kyanite (Al2SiO5), Mg_Al (site 2 of 4), substituted fraction x = 1/8
functional: PBE+D4
remark: doubtful: the moment doesn't fit the electron count, so bands are partly filled on this k-mesh
net spin moment of the cell: 0.816 μB
largest spin moment on one atom: 0.128 μB

tetragonal double perovskite Sr2GaSbO6
functional: DFT-PBEsol
formation energy: -2.31 eV/atom

tetragonal RuCuAl4 in P4/mmm, neutral Ru_Cu, 24-atom supercell, referenced to the pure elements
functional: optB88-vdW
remark: doubtful: it includes the strain energy of another functional's geometry
formation energy: -1.63 eV

AgO4I in I-42m, Se substituting for I, 1 in 4
functional: PBE0
remark: doubtful
calculated widest gap near the Fermi level: 1.464 eV
net spin moment of the cell: 0.005 μB
largest spin moment on one atom: 0.077 μB
measured: undoped AgO4I (I41/a): band gap 1.69 eV (direct)

cubic FeCo8Se8 in Fm-3m
functional: DFT-PBE
volume: 16.1 Å³/atom

tetragonal Pb3SnTe4 in P4/mmm
functional: MACE-MPA-0 (machine-learned potential)
volume: 34.8 Å³/atom

CdI2-type magnesium diiodide, neutral V_Mg, 27-atom supercell, I-rich conditions
functional: PET-OMat-S+D3(BJ) (machine-learned potential)
formation energy: 0.46 eV

rhombohedral NaLiTiMoO6 in R3
functional: revPBE
remark: doubtful: it includes the strain energy of another functional's geometry
formation energy: -2.15 eV/atom